Computed values

crystal; functional; remark; result
S adatom on free-standing monolayer 2H-WS2; rev-vdW-DF2; not checked against measurements; "formation energy when neutral (from α-S) 1.19 eV; formation energy when neutral (W-rich) 2.43 eV; formation energy when neutral (S-rich) 1.19 eV"
substitutional Mo on the W site with an adjacent H adatom in freestanding single-layer 2H-WSe2; HSE06; "the same atoms are lower as another defect; a lower bound, as the guest's own compounds aren't counted; not checked against measurements"; "formation energy when neutral (W-rich, with Mo from bcc Mo and H from H2 gas) 1.43 eV; formation energy when neutral (Se-rich, with Mo from bcc Mo and H from H2 gas) -0.51 eV"